First-principles data

r2SCAN meta-GGA gives Ac2AgAu3 (Pmm2) a CIELAB lightness L* of 88, a CIELAB red-green coordinate a* of -3, a CIELAB b* of 16 and a chroma in the CIE L*a*b* colour space of 16.